According to r²SCAN, Nb4Ge3 [#193] has a mass per unit volume of 8.41 g/cm^3, an energy above the convex hull of competing phases of 49 meV/atom, a cohesive energy per atom of 5.80 eV per atom and a DOS at the Fermi level of 0.45 per eV per atom.
At the r²SCAN level, the (100) surface of PbSn2 [C2/m] shows a work function Φ of 4.14 eV.
At the HSE06 level, IrPdCa2F8 [#2] shows a maximum local magnetic moment of 1.06 Bohr magnetons and a saturation magnetisation μ_0M_s of 0.00 T.
At the r²SCAN linear response level, Fe5KO8 [#212] shows a Curie-Weiss temperature from linear response of -1175 K, a Curie temperature T_C in the mean-field approximation (linear-response method) of 1274 K and a spin wave stiffness coefficient calculated by the linear-response method of 1252 meV Å².
At the r²SCAN level, CoTc3Th2 [#12] shows a maximum local magnetic moment of 1.58 Bohr magnetons, a saturation magnetisation μ_0M_s of 0.00 T, an absolute value of the spin polarization at E_F of 0.00 % and a lowest energy among non-FM spin configurations, referenced to FM of -45 meV per magnetic atom.
According to r²SCAN+rVV10, NiSb2 [Pnnm] (no spin) has a calculated bandgap energy of 0.00 eV.
According to r²SCAN+rVV10, AgLaSb2O5 [#127] has a volume of 14.8 Å³ per atom.
At the r²SCAN level, BeZnSrN2 [#69] shows a magnetic moment of 0.00 μB per atom.